Simulation summary

Crystal & Space group & Functional & Result \\
\hline
orthorhombic BiCm$_{3}$O$_{7}$ & Cmcm & r2SCAN meta-GGA & Bi–O nearest-neighbor distance 2.10 Å; minimum Cm–O interatomic distance 2.29 Å \\
monoclinic Cs$_{2}$Tl$_{3}$OsO$_{6}$ & C2/m & r2SCAN meta-GGA & average Bader charge of Cs 0.83 e; average Bader charge of Tl 0.73 e; average Bader charge of Os 2.64 e; average Bader charge of O -1.08 e \\
orthorhombic Ba$_{2}$InBi$_{3}$ & Pnma & r2SCAN+rVV10 & E$_{F}$-referenced center of mass of the occupied Bi 6s partial DOS -10.68 eV; occupation n_6p per Bi atom 3.9; E$_{F}$-referenced center of mass of the occupied Bi 6p partial DOS -2.12 eV \\
hexagonal CsSnBi & P6$_{3}$mc & r2SCAN+rVV10 & in-plane (ab) hole effective mass 0.24 mₑ; effective mass of holes in the c direction 0.14 mₑ \\
hexagonal Sr$_{2}$PtAuP$_{2}$ & P-6m2 & r2SCAN meta-GGA & Au–P nearest-neighbor distance 2.43 Å; Pt–P nearest-neighbor distance 2.43 Å; Sr–Pt nearest-neighbor distance 3.23 Å \\
monoclinic Y$_{3}$Pd$_{7}$As$_{4}$ & C2/m & r2SCAN meta-GGA & occupation n_4d per Y atom 2.0; E$_{F}$-referenced center of mass of the occupied Y 4d partial DOS -2.88 eV; occupation n_4d per Pd atom 9.3; E$_{F}$-referenced center of mass of the occupied Pd 4d partial DOS -3.22 eV; occupation n_4s per As atom 1.5; E$_{F}$-referenced center of mass of the occupied As 4s partial DOS -11.86 eV \\
cubic Pd$_{2}$Pt$_{6}$B & Fm-3m & r2SCAN meta-GGA & ħω_p (intraband, unscreened) 5.70 eV; −ε$_{1}$/ε$_{2}$ at 633 nm 0.76; solar absorptivity of the opaque material 26 %; fraction of daylight transmitted by a 10-nm-thick film 25 %; mean imaginary part of the interband dielectric function from 800 to 2500 nm 58 \\
tetragonal Na$_{2}$CuNbS$_{4}$ & P-42m & r2SCAN+rVV10 & V$_{zz}$(S) 3.91 ×10²¹ V/m²; EFG asymmetry parameter η at the S site 0.31; magnitude of C$_{Q}$(S) 6.56 MHz; highest S NQR frequency 3.33 MHz \\